Computed values

Q: What does r²SCAN on r²SCAN+rVV10 geometries give for the reaction Si-O + H2 → Si-H + H-O of one molecule with one Si-O bond in H-free amorphous silicon oxycarbide with 9 at.% C (Si42C10O64 model) (at one 1.63 Å bond picked as typical, with the attacked Si bonded to 4 O, and the leaving O to 2 Si at an angle of 134° to the bond) (remark: the same calculation in r2SCAN+rVV10 missed its lab check on reaction energies; the glass is a bond-switching model)?
A: The ΔE_rxn (vs. free molecule + empty glass, negative = favourable) is 1.76 eV.

Q: What does RPBE//rev-vdW-DF2 give for the reaction Al(Me-amd)(CH3)2* → Al(CH3)2* + Me-amd* on Ru(0001) (Me-amd: N,N'-dimethylacetamidinate) (remark: this method puts whole depositions too far uphill; a bond is so stretched that an adsorbate may be little more than its pieces)?
A: The reaction energy relative to isolated adsorbed species, without coadsorbate interactions is -0.30 eV.

Task: estimate the r²SCAN+rVV10//rev-vdW-DF2 result for cleavage of fluorine from surface-bound SiCl2F, with SiCl2 and F both staying adsorbed, on C54-TiSi2(111) terminated by silicon (remark: not checked against measurements).
Answer: reaction energy relative to isolated adsorbed species, without coadsorbate interactions 0.39 eV

Q: What does optB88-vdW//rev-vdW-DF2 give for the reaction CH3C(CH)O* + O* → CH3C(C)O* + OH* on Mo(110) (remark: not checked against measurements)?
A: The reaction energy relative to isolated adsorbed species, without coadsorbate interactions is 0.79 eV.

Task: estimate the PBE0-D3(BJ) on r²SCAN+rVV10 geometries result for the reaction Si-N + H2 → Si-H + H-N of one molecule with one Si-N bond in amorphous Si28B24N54C8H10 cell representing SiBCN with 8 at.% H (lowest found in a search over such bonds) (remark: the same calculation in r2SCAN+rVV10 missed its lab check on reaction energies; the glass is a bond-switching model; this glass's gap and easiest reactions may be those of defects).
Answer: ΔE_rxn (vs. free molecule + empty glass, negative = favourable) -1.97 eV

Task: estimate the RPBE//r²SCAN+rVV10 result for the etch step (*Ge)SiCl3 + Cl(g) → *Ge• + SiCl4(g) (Cl• breaking the last Si-Ge back bond, from the Si side; once the site has reacted with 2 Cl2; Ge in place of three of the site's Si neighbours) on Cl-terminated Si(100)-(2×1), one Cl per dimer atom (1.18 nm² cell) (remark: not checked against measurements; includes the strain of a crowded layer; other bonds change too; without the halogen atom's spin-orbit coupling).
Answer: reaction energy at infinite separation of both reactants and products -5.86 eV and ΔE_rxn (separated reactants → adsorbed products, before desorption) -5.67 eV

Q: What does RPBE//rev-vdW-DF2 give for the reaction Ti(C2H5)CpCl2* + H* → TiCpCl2* + C2H6* on Al-terminated Al3Ti(110) (remark: this method puts whole depositions too far uphill; a bond is so stretched that an adsorbate may be little more than its pieces)?
A: The reaction energy relative to isolated adsorbed species, without coadsorbate interactions is -1.86 eV.

Q: What does r²SCAN+rVV10//rev-vdW-DF2 give for the H-transfer step from adsorbed CH3CHCH to the Cu(111) surface, CH3CHCH* → CH3CCH* + H* (remark: not checked against measurements)?
A: The reaction energy relative to isolated adsorbed species, without coadsorbate interactions is -0.09 eV.

Task: estimate the RPBE//rev-vdW-DF2 result for the reaction CH3CH2CC* → CH3CHCC* + H* on Co/Si-terminated CoSi2(110) (remark: not checked against measurements).
Answer: reaction energy relative to isolated adsorbed species, without coadsorbate interactions 0.56 eV

Q: What does r²SCAN on r²SCAN+rVV10 geometries give for the reaction Ti-O + NH3 → Ti-NH2 + H-O of one molecule with one Ti-O bond in TiO2 (amorphous) (at one 1.78 Å bond picked for a low transition state, with the attacked Ti bonded to 5 O, and the leaving O to 2 Ti at an angle of 131° to the bond) (remark: the same calculation in r2SCAN+rVV10 missed its lab check on reaction energies; a learned potential made the glass; other bonds change too; the search is unsure in glasses with a metal; the attacked bond doesn't fully break)?
A: The ΔE_rxn (vs. free molecule + empty glass, negative = favourable) is 0.18 eV.

Q: What does r²SCAN+rVV10//rev-vdW-DF2 give for the reaction SiCl3OCH(CH2N(CH3)2)(CH3)* → SiCl2OCH(CH2N(CH3)2)(CH3)* + Cl* on Ni-terminated δ-Ni2Si(100) (axes b < a < c) (remark: not checked against measurements)?
A: The reaction energy relative to isolated adsorbed species, without coadsorbate interactions is -1.55 eV.

Task: estimate the rev-vdW-DF2 result for the reaction CHOH* → CH* + OH* on Ni/Si-terminated NiSi(111) (remark: not checked against measurements).
Answer: reaction energy relative to isolated adsorbed species, without coadsorbate interactions -1.66 eV

Task: estimate the ωB97M-V//r²SCAN+rVV10 result for the reaction [C4H9O3P]H* + Hf(NMe2)4 → [C4H9O3P]Hf(NMe2)3* + HNMe2 (Hf(NMe2)4 = tetrakis(dimethylamido)hafnium) at a full inhibitor layer of butylphosphonic acid (bound by BuPO3H2 + OH* → PC4H10O3* + H2O; 5.4 per nm²), less one molecule per cell, on amorphous Al2O3 surface with an OH density of 7.2 nm⁻² (1.11 nm² cell) (remark: not checked against measurements; one patch of a glass that a learned potential made; the reference layer relaxed to a lower form; the slab has a lower form).
Answer: reaction energy from the separated reactants to the adsorbed products -2.47 eV and reaction energy including product desorption, relative to the separated reactants -2.11 eV

Q: What does r²SCAN+rVV10//rev-vdW-DF2 give for the reaction Me-amd* + HCOOH* → HMe-amd* + HCOO* on Rh(111) (HMe-amd: N,N'-dimethylacetamidine, Me-amd: N,N'-dimethylacetamidinate) (remark: not checked against measurements; the slab's lower magnetic state isn't used)?
A: The reaction energy relative to isolated adsorbed species, without coadsorbate interactions is -0.71 eV.

Q: What does r²SCAN+rVV10//rev-vdW-DF2 give for F loss from adsorbed Mo(NH)F2 to give Mo(NH)F* and F* on β-Mo2N(001) with Mo/N termination (remark: this method puts whole depositions too far uphill)?
A: The reaction energy relative to isolated adsorbed species, without coadsorbate interactions is -0.06 eV.

Task: estimate the HSE06-D3(BJ)//r²SCAN+rVV10 result for the reaction C2H2(g) → C2H2* (addition to dangling bonds; one C atom bonds to each site) at two top atoms that surface each other across a trough (bare Si and bare C) on otherwise H-covered 4H-SiC(11-20) (1.07 nm² cell) (remark: not checked against measurements).
Answer: E_rxn (product vs. separated reactants) -5.11 eV

Q: What does rev-vdW-DF2 give for the conversion of adsorbed Ir(C2H5)F5 and adsorbed hydrogen into adsorbed IrF5 and adsorbed C2H6 on Al/Ir-terminated IrAl(110) (remark: this method puts whole depositions too far uphill)?
A: The reaction energy relative to isolated adsorbed species, without coadsorbate interactions is -1.08 eV.

Q: What does HSE06-D3(BJ)//r²SCAN+rVV10 give for the reaction H* + H* → H2(g) (recombinative desorption) at two bonded surface atoms (Ge-H and Ge-H) on H-covered Si(110) (1.25 nm² cell) (remark: not checked against measurements; other bonds change too; the surface rearranged as it relaxed)?
A: The reaction energy with products at infinite separation is 1.54 eV, the reaction energy, final state = products on the surface before desorption is 1.44 eV and the energy cost of desorbing the gaseous product from the surface is 0.10 eV.

Q: What does HSE06-D3(BJ)//r²SCAN+rVV10 give for the ligand transfer F* + Si(CH3)4 → CH3* + SiF(CH3)3, which hands CH3 to a top Zr atom (originally bonded to 5 F and 3 O) on fluorinated monoclinic ZrO2(-111), with 18.0 F per nm² (1.33 nm² cell) (remark: not checked against measurements; other bonds change too; the starting site has a lower form; the surface is metastable, as it has a lower form)?
A: The ΔE_rxn (separated reactants → adsorbed products, before desorption) is 0.02 eV.

Q: What does RPBE//rev-vdW-DF2 give for the reaction W(cyclo[CCHCHCHCH])(Cp)* → W(Cp)* + cyclo[CCHCHCHCH]* on W(110) (remark: this method puts whole depositions too far uphill)?
A: The reaction energy relative to isolated adsorbed species, without coadsorbate interactions is 0.27 eV.

Q: What does rev-vdW-DF2 give for the H-transfer step from adsorbed HCHO to the Ir(111) surface, HCHO* → HCO* + H* (remark: not checked against measurements)?
A: The reaction energy relative to isolated adsorbed species, without coadsorbate interactions is -0.62 eV.

Q: What does rev-vdW-DF2 give for Cl loss from cyclo[CH(SiCl2)CHCHCHCH]* to the surface, giving cyclo[CH(SiCl)CHCHCHCH]* + Cl*, on Co/Si-terminated CoSi(100) (remark: not checked against measurements)?
A: The reaction energy relative to isolated adsorbed species, without coadsorbate interactions is -0.05 eV.

Q: What does rev-vdW-DF2 give for *CH3CH(CH3)NC(CH3)O + *O → *CH3CH(CH2)NC(CH3)O + *OH on Co(0001) (remark: not checked against measurements)?
A: The reaction energy relative to isolated adsorbed species, without coadsorbate interactions is 0.27 eV.

Task: estimate the HSE06-D3(BJ)//r²SCAN+rVV10 result for the reaction C6H6N* + H2 → aniline + H* at a full inhibitor layer of aniline (bound by aniline + OH* → C6H6N* + H2O; 4.2 per nm²) on amorphous HfO2 surface with an OH density of 6.7 nm⁻² (1.19 nm² cell) (remark: r2SCAN+rVV10 missed its lab check on layers' densities and losses; one patch of a glass that a learned potential made).
Answer: reaction energy from the separated reactants to the adsorbed products 0.85 eV, reaction energy including product desorption, relative to the separated reactants 1.59 eV and reaction energy for desorption of the gaseous product 0.74 eV

Q: What does ωB97M-V//r²SCAN+rVV10 give for the reaction C-H* + RuO4 → C-(RuO4·H)* at a full inhibitor layer of HCOOH (bound by HCOOH + OH* → CHO2* + H2O; 1.4 per nm²), less one molecule per cell, on methylated amorphous SiO2 (a model of SiOCH), with 2.8 Si-CH3 and 1.4 OH per nm² (1.45 nm² cell) (remark: not checked against measurements; one patch of a glass that a learned potential made; the slab may have a lower form)?
A: The reaction energy from the separated reactants to the adsorbed products is -2.12 eV.

Task: estimate the optB88-vdW//rev-vdW-DF2 result for Ti(NH)Br4* dissociation to Ti(NH)Br3* + Br* on the TiN(100) surface exposing both N and Ti (remark: this method puts whole depositions too far uphill).
Answer: reaction energy relative to isolated adsorbed species, without coadsorbate interactions -0.90 eV

Task: estimate the r²SCAN+rVV10 result for the reaction Si-N + HBr → Si-Br + H-N of one molecule with one Si-N bond in a-SiCN:H (39 at.% H, Si36N22C28H54) (at one 1.76 Å bond picked as typical, with the attacked Si bonded to 1 H, 1 N and 2 C, and the leaving N to 3 Si at angles of 106° and 117° to the bond) (remark: this method missed its lab check on reaction energies; the glass is a bond-switching model).
Answer: ΔE_rxn (vs. free molecule + empty glass, negative = favourable) -0.99 eV

Q: What does rev-vdW-DF2 give for the surface reaction WBr* + H* → W* + HBr* on the Si-terminated tetragonal WSi2(112) surface (remark: this method puts whole depositions too far uphill)?
A: The reaction energy relative to isolated adsorbed species, without coadsorbate interactions is 2.86 eV.

Task: estimate the r²SCAN+rVV10//rev-vdW-DF2 result for the reaction Al(dmap)Cl* → Al(dmap)* + Cl* on Al/Ni-terminated NiAl(110) (dmap: 1-dimethylamino-2-propoxide) (remark: this method puts whole depositions too far uphill).
Answer: reaction energy relative to isolated adsorbed species, without coadsorbate interactions 0.86 eV

Task: estimate the rev-vdW-DF2 result for the reaction Mo(N(CH3)2)* + H* → Mo* + HN(CH3)2* on Si-terminated hexagonal MoSi2(10-11) (remark: this method puts whole depositions too far uphill).
Answer: reaction energy relative to isolated adsorbed species, without coadsorbate interactions 0.69 eV

Q: What does r²SCAN+rVV10 give for the etch step (*N)2(*NH)Si(NH2) + HF(g) → (*N)2(*NH)SiF + NH3(g) (HF replacing NH2) on amorphous Si3N4 with 4.3 NH2 and 4.3 NH per nm² (at the Si that starts bonded to N at 1.71, N at 1.71, N at 1.81 and N at 1.85 Å, whose 1.71 Å bond breaks, 1.16 nm² cell) (remark: not checked against measurements; its edge-sharing tetrahedra may be unusually reactive; one patch of a glass that a learned potential made; one site of one small amorphous model; other bonds change too; the surface is metastable, as it has a lower form)?
A: The energy of reaction for infinitely separated reactants and products is -0.92 eV, the ΔE (separated reactants → adsorbed products) is -1.50 eV and the energy required to desorb the volatile reaction product is 0.58 eV.

Task: estimate the rev-vdW-DF2 result for the reaction CH3N(CH2)CH3* → N(CH3)2* + CH2* on Al-terminated γ-TiAl(110) (remark: not checked against measurements).
Answer: reaction energy relative to isolated adsorbed species, without coadsorbate interactions -0.75 eV